{"compound": "C35H33NO4S", "space_group": "P1", "method": "r2SCAN+rVV10", "C 2p orbital occupancy per atom": 2.9, "barycentre of the filled part of the C 2p band referenced to the valence band edge Ev [eV]": -4.63, "H 1s orbital occupancy per atom": 0.7, "barycentre of the filled part of the H 1s band referenced to the valence band edge Ev [eV]": -5.34, "O 2p orbital occupancy per atom": 4.7, "barycentre of the filled part of the O 2p band referenced to the valence band edge Ev [eV]": -3.53}
{"compound": "Y8PtAu2", "space_group": "C2/m", "method": "DFT (r2SCAN)", "Y 4d orbital occupancy per atom": 2.1, "mean energy of the filled yttrium 4d states measured from the Fermi level [eV]": -1.53, "Pt 5d orbital occupancy per atom": 8.9, "mean energy of the filled platinum 5d states measured from the Fermi level [eV]": -3.71, "Au 5d orbital occupancy per atom": 9.5, "mean energy of the filled gold 5d states measured from the Fermi level [eV]": -5.08}
{"compound": "K4Pu3TiSe8", "space_group": "R-3m", "method": "r2SCAN+rVV10", "K 3p orbital occupancy per atom": 6.0, "barycentre of the filled part of the K 3p band referenced to the valence band edge Ev [eV]": -14.30, "Pu 6d orbital occupancy per atom": 2.0, "Pu 5f orbital occupancy per atom": 5.3, "barycentre of the filled part of the Pu 5f band referenced to the valence band edge Ev [eV]": -0.77, "Ti 3d orbital occupancy per atom": 2.5}
{"compound": "Al3 Cl1 Ge3 Na4 O12", "space_group": "P-43n", "method": "DFT (r2SCAN)", "O 2p orbital occupancy per atom": 5.2, "barycentre of the filled part of the O 2p band referenced to the valence band edge Ev [eV]": -1.61, "Cl 3p orbital occupancy per atom": 5.8, "barycentre of the filled part of the Cl 3p band referenced to the valence band edge Ev [eV]": -0.30}